KOs2O5(OH) in Cc, no. 9 / r2SCAN+rVV10 / formation energy per atom -1.28 eV/atom
TlInS2 in I-4m2, no. 119 / DFT (r2SCAN) / formation energy per atom -0.67 eV/atom